Calculated properties

| Compound | Symmetry | System | Functional | Remark | Result |
|---|---|---|---|---|---|
| Pd4 S1 | P-42$_1$c | - | vdW-DF-cx | - | DOS near E$_F$ (about ±0.2 eV) 0.542 states/eV per atom |
| Li5 Sn2(0001) surface | R-3m | 6.6 Å film | DFT-r2SCAN | - | DOS near E$_F$ (about ±0.2 eV) 0.400 states/eV per atom |
| L10 NiCu(1 1 0) surface | - | 14.2 Å film | DFT-PBE | doubtful | DOS near E$_F$ (about ±0.2 eV) 1.333 states/eV per atom |
| Au1 In1 Pd1 Pt1(1 1 0) surface | Pmm2 | 4.8 Å film | vdW-DF2 | - | DOS near E$_F$ (about ±0.2 eV) 0.370 states/eV per atom |
| 3R-NbS$_2$ | - | - | MS2 | - | DOS near E$_F$ (about ±0.2 eV) 0.850 states/eV per atom; mean Fermi velocity ⟨v$_F$⟩ 2.436 10⁵ m/s |
| MnCo | P-6m2 | (11-20) surface, 6.1 Å film | DFT-PBEsol | doubtful | DOS near E$_F$ (about ±0.2 eV) 1.987 states/eV per atom |
| Rh1 Sn1(0 0 1) surface | P2$_1$3 | 5.1 Å film | DFT-PBEsol | - | DOS near E$_F$ (about ±0.2 eV) 0.507 states/eV per atom |
| Ag1 Ga1 Se1 Te1 | Cm | - | DFT-PBEsol | - | DOS near E$_F$ (about ±0.2 eV) 0.414 states/eV per atom; mean Fermi velocity ⟨v$_F$⟩ 6.839 10⁵ m/s |
| ZrN | - | (10-10) film, about 8 Å thick, with V for the outermost Zr | DFT-PBE | - | DOS near E$_F$ (about ±0.2 eV) 0.602 states/eV per atom; DOS spin polarization near E$_F$ 42.11 %; largest local spin magnetic moment μ$_{spin}$ 0.662 μ_B |
| Fe2P-type Pt$_2$Ge(10-10) surface | - | 11.8 Å film | DFT-PBEsol | - | DOS near E$_F$ (about ±0.2 eV) 0.315 states/eV per atom |
| bcc Li | - | - | DFT-r2SCAN | - | DOS near E$_F$ (about ±0.2 eV) 0.437 states/eV per atom; mean Fermi velocity ⟨v$_F$⟩ 9.311 10⁵ m/s |
| O4 Ti1 W1(1 0 0) surface | I-4m2 | 3.9 Å film | PBEsol+U | - | DOS near E$_F$ (about ±0.2 eV) 0.470 states/eV per atom |
| Bi1 P1 Pd2 Sr1(1 1 0) surface | I4mm | 8.9 Å film | r²SCAN+rVV10 | doubtful: the cells may differ in a second way, such as a distortion that only some of them made, so their differences needn't come from the stated change | DOS near E$_F$ (about ±0.2 eV) 0.346 states/eV per atom |
| C2 Nb1 Si1(11-20) surface | P3m1 | 6.4 Å film | DFT-PBEsol | - | DOS near E$_F$ (about ±0.2 eV) 0.326 states/eV per atom |
| C2 Hf1 Nb1 | P4/mmm | - | DFT-r2SCAN | - | DOS near E$_F$ (about ±0.2 eV) 0.281 states/eV per atom; mean Fermi velocity ⟨v$_F$⟩ 7.493 10⁵ m/s |
| B2 Cr1 W1(0 1 0) surface | Amm2 | 7.6 Å film | DFT (LDA) | doubtful | DOS near E$_F$ (about ±0.2 eV) 0.720 states/eV per atom |